r²SCAN predicts that a Zn atom (bonded to 4 O; 3.29 Å from the defect) at an O vacancy (charge +2; the missing O was bonded to 1 In and 3 Zn; nearest metals In at 2.0 Å, Zn at 2.0 Å, Zn at 2.3 Å, Zn at 3.1 Å and Zn at 3.2 Å) in low-density non-crystalline InGaZnO4 (mass density 4.75 g/cm³) (remark: such values missed their lab check; a learned potential made the glass) has a ⁶⁷Zn quadrupole coupling C_Q (eQV_zz/h) of -22.2 MHz and an EFG asymmetry parameter η of 0.64.

r2SCAN+rVV10 predicts that a surface O atom (bonded to Si, and to Hf of the adsorbate; 0.3 Å below the adsorbate-free surface's top heavy atom) beside the adsorbed product of the step O-HfCl3* + MeOH → O-HfCl2(OMe)* + HCl (earlier: HfCl4 binds at O-H and loses Cl as HCl) on α-cristobalite SiO2(101) slab with single (Q3) silanols at a coverage of 4.9 nm⁻² (coverage 0.61 per nm²) (remark: the product may have lower forms) has a bond length d(O-Si) of 1.61 Å and a bond length between surface O and adsorbate Hf of 1.93 Å.